compound	space group	functional	energy of formation [eV per atom]
CoIr	C2/m, No. 12	MACE-MPA-0 (machine-learned potential)	0.0